Calculated properties

YGa4BN6 (P3m1) by r²SCAN → density 5.565 g/cm³, mean distance to the nearest neighbour 1.877 Å, lattice constant a 3.191 Å, lattice constant c 15.66 Å, mean distance from the B site to its 4 nearest neighbours 1.808 Å